Computed values

## PbMn₂O₆ (space group P-31m)
r2SCAN+rVV10 results
crystal density: 7.19 g/cm^3
energy of cohesion: 4.77 eV atom⁻¹

## SrCa₂P₂ (space group P-3m1)
DFT-r2SCAN results
crystal density: 2.66 g/cm^3
energy relative to competing phases: -41 meV atom⁻¹
energy of cohesion: 3.90 eV atom⁻¹

## Sr2PtN (space group Cmcm)
rev-vdW-DF2 results
crystal density: 7.02 g/cm^3
energy relative to competing phases: 166 meV atom⁻¹
DOS at the Fermi level: 0.34 per eV per atom

## YAcBr₆ (space group P-6)
r2SCAN+rVV10 results
crystal density: 5.37 g/cm^3
energy relative to competing phases: 44 meV atom⁻¹
energy of cohesion: 4.35 eV atom⁻¹

## LiCu₄Al (space group F-43m)
DFT-r2SCAN results
crystal density: 6.13 g/cm^3
energy of cohesion: 3.54 eV atom⁻¹
DOS at the Fermi level: 0.406 per eV per atom

## CsNO₃ (space group Pmmn)
r2SCAN+rVV10 results
crystal density: 3.87 g/cm^3
energy relative to competing phases: -148 meV atom⁻¹
energy of cohesion: 3.96 eV atom⁻¹
measured: CsNO3 (P31): density = 3.66 g/cm³ (298 K)

## In₃SeBr₃ (space group P2₁)
r2SCAN+rVV10 results
crystal density: 4.60 g/cm^3
energy relative to competing phases: 106 meV atom⁻¹
energy of cohesion: 2.84 eV atom⁻¹

## SrTl2Pb (space group P4/mmm)
DFT-PBEsol results
crystal density: 9.95 g/cm^3
DOS at the Fermi level: 0.65 per eV per atom